Calculated properties

Within r²SCAN, the Al–Ge complex (AlY–GeY) in cubic Y2O3 (Ia-3) (charge -1, C1 symmetry, local vibrational mode: the 2nd highest of 3 found about its light atoms, mainly a stretch of O-Al) (remark: its lab check passed, but had no case like this) is found to have a harmonic vibrational frequency of 660 1/cm.

An N atom (bonded to 2 C and Sn, and to Zr of the surface; one of 2 alike) of intact adsorbed Sn(NMe2)4 on bare (-111) surface of monoclinic ZrO2 (adsorbed at a surface density of 0.75 × 10¹⁴ per cm²) was studied in PBEsol ΔSCF on r2SCAN+rVV10 geometries (remark: its lab check passed, but had no case like this), where its BE(N 1s) relative to E_vac of the surface prior to adsorption (single-line experimental calibration) equals 403.15 eV.